[DFT (r2SCAN)] palladium nickel silicide (PdNiSi2) in P2_1/m, (001) facet, 5.8 Å film: workfunction = 4.6 eV
[DFT-PBE] Ni2GeSi (100) surface in P2_1, 4.6 Å film: workfunction = 4.6 eV
[DFT (r2SCAN)] PdAuSn8 intermetallic in C222, (100) facet, 13.2 Å film: workfunction = 4.3 eV
[DFT (r2SCAN)] TiHfCN (11-20) surface in R3m, 6.3 Å film: workfunction = 3.3 eV
[DFT-PBEsol] molybdenum nitride (MoN), (11-20) film, about 9 Å thick, with Ti for the outermost Mo: workfunction = 3.8 eV
[revPBE] cobalt zirconium silicide (Co2ZrSi2) in I4/mmm, (100) facet, 7.4 Å film: workfunction = 4.2 eV
[DFT-PBE] CrMnSe2 in P-3m1, (10-10) surface, 6.6 Å film (remark: not the ground state): workfunction = 4.6 eV
[revPBE] B20 CoSi in P213, (001) surface, 8.9 Å film: workfunction = 4.4 eV [observed: CoSi (P213): work function 4.87 eV (polycrystal)]